| Crystal | Space group | Functional | Plasma frequency [eV] | r.m.s. Fermi speed [×10⁵ m/s] | Figure of merit ρ0λ [×10⁻¹⁶ Ω m²] | Minimum plasma frequency [eV] | Maximum Drude plasma frequency [eV] | ρλ along the most favorable axis [×10⁻¹⁶ Ω m²] |
|---|---|---|---|---|---|---|---|---|
| Zr6ON2 | #58 | r2SCAN | 2.22 | 2.07 | 23.2 | 1.83 | 2.48 | 19.1 |